## TaNb2Te6H3 (space group Cm, monoclinic)
rVV10 results
softest optical mode frequency at q = 0 (negative if unstable): 99.22 cm⁻¹

## caesium arsenate (Cs3AsO4) (space group P63, hexagonal), lattice fixed to that of Tl3AsO4
r2SCAN meta-GGA results
calculated energy gap: 3.61 eV